Calculations on the (100) surface of NaPdTl2F6 [I4/mmm] (8.9 Å film) with HSE06 hybrid DFT yield a density of states N(E) averaged over approximately EF ± 0.2 eV of 0.493 states/eV per atom.
Calculations on an AgCu2Pd3(10-10) slab [P-3m1] (4.7 Å thin film) with r²SCAN+SOC yield a density of states N(E) averaged over approximately EF ± 0.2 eV of 0.663 states/eV per atom.
With BEEF-vdW, we obtain for an AlGa2Y6(10-10) slab [P-62m] (6.7 Å thin film) a density of states N(E) averaged over approximately EF ± 0.2 eV of 1.475 states/eV per atom.
Calculations on a Co2Ge4Hf3(010) slab [C2/m] (4.0 Å thin film) with DFT-LDA yield a density of states N(E) averaged over approximately EF ± 0.2 eV of 0.791 states/eV per atom.
Calculations on the (110) surface of VCo8 [I4/mmm] (5.2 Å film) with r2SCAN meta-GGA (remark: doubtful) yield a density of states N(E) averaged over approximately EF ± 0.2 eV of 0.707 states/eV per atom, a spin polarisation in the vicinity of the Fermi level of -46.92 % and a maximum spin magnetic moment on a single atom of 1.887 μB.
Calculations on an AuFePt2(11-20) slab [R-3m] (5.5 Å thin film) with HSE06 hybrid DFT yield a density of states N(E) averaged over approximately EF ± 0.2 eV of 0.255 states/eV per atom, a spin polarisation in the vicinity of the Fermi level of -26.14 % and a maximum spin magnetic moment on a single atom of 3.492 μB.
With MS0, we obtain for a CrRu5Si4(101) slab [P4/mmm] (8.5 Å thin film) (remark: not the ground state; doubtful) a density of states N(E) averaged over approximately EF ± 0.2 eV of 0.486 states/eV per atom, a spin polarisation in the vicinity of the Fermi level of 13.72 % and a maximum spin magnetic moment on a single atom of 2.953 μB.
Calculations on an Al5Pt4Rh(101) slab [P4/m] (5.6 Å thin film) with DFT (PBEsol) yield a density of states N(E) averaged over approximately EF ± 0.2 eV of 0.403 states/eV per atom.
Calculations on CGaZr2 [P63/mmc] with DFT (PBEsol) yield a density of states N(E) averaged over approximately EF ± 0.2 eV of 0.356 states/eV per atom, a modulus of rigidity (Hill average) of 94.98 GPa, an isotropic Young's modulus in the Voigt–Reuss–Hill (VRH) scheme of 231.7 GPa, an elastic stiffness coefficient c11 of 283.9 GPa, an elastic stiffness coefficient c12 of 74.42 GPa and an elastic stiffness coefficient c13 of 73.33 GPa.
Calculations on BaGa3Ni [I4mm] with HSE06 hybrid DFT yield a density of states N(E) averaged over approximately EF ± 0.2 eV of 0.443 states/eV per atom.
With optB88-vdW, we obtain for a LaMg2Pd2(100) slab [I4/mmm] (8.2 Å thin film) a density of states N(E) averaged over approximately EF ± 0.2 eV of 0.474 states/eV per atom.
Calculations on TaW5Mo [Fmm2] with r²SCAN+SOC yield a density of states N(E) averaged over approximately EF ± 0.2 eV of 0.381 states/eV per atom.
With r²SCAN+SOC, we obtain for Nb2Ru5Ti3 [P4/mmm] a density of states N(E) averaged over approximately EF ± 0.2 eV of 0.597 states/eV per atom.
Calculations on an AgIn5Sb(100) slab [I4mm] (8.2 Å thin film) with DFT (PBEsol) (remark: doubtful: the cells may differ in a second way, such as a distortion that only some of them made, so their differences needn't come from the stated change) yield a density of states N(E) averaged over approximately EF ± 0.2 eV of 0.490 states/eV per atom.
With r²SCAN+SOC, we obtain for an In3Zn2(100) slab [P4/mbm] (7.2 Å thin film) a density of states N(E) averaged over approximately EF ± 0.2 eV of 0.332 states/eV per atom.
With HSE06 hybrid DFT, we obtain for a Fe5Si4W(110) slab [P4/mmm] (5.8 Å thin film) a density of states N(E) averaged over approximately EF ± 0.2 eV of 0.328 states/eV per atom.